First-principles data

We ran DFT-r2SCAN on the sodium thallium rhodium oxide Na3TlRh2O6 in C2/m and found that its nearest neighbours (Rh–O) is 2.08 Å, its nearest neighbours (Tl–O) is 2.27 Å and its nearest neighbours (Na–O) is 2.29 Å. We ran DFT-r2SCAN on PdCu7 intermetallic in Fm-3m and found that its volume is 12.0 Å³ per atom.